Simulation summary

## BaMoO₈SrW (space group I-4)
DFT-PBEsol results
E_form: -2.6 eV atom⁻¹

## TaNbPt2Au8 (space group C2/m)
rev-vdW-DF2 results
remark: doubtful: it includes the strain energy of another functional's geometry
E_form: -0.1 eV atom⁻¹

## In₄S₄SeTe (space group C2/m)
DFT-PBEsol results
E_form: -0.4 eV atom⁻¹

## N₄Sc₂Zr₃ (space group P-3m1)
PET-OMAD-S (machine-learned potential) results
E_form: -1.8 eV atom⁻¹